First-principles data

formula; system; method; remark; energy of the heaped or upright form less the flat-lying form [eV]
a 5-atom Al cluster on TiN(111), with a full layer of NH in the places of the next N; unreacted with the surface; r²SCAN+rVV10; "this method missed its lab check; an idealized termination"; -1.43
Al_3 cluster adsorbed on the α-cristobalite SiO2(101) surface at a coverage of 4.9 single silanols/nm²; adsorbed without reacting with the surface; DFT-PBEsol; "the same calculation in r2SCAN+rVV10 missed its lab check; may include a change of the surface itself; rests on an intact structure that is metastable against reacting with the surface"; -0.25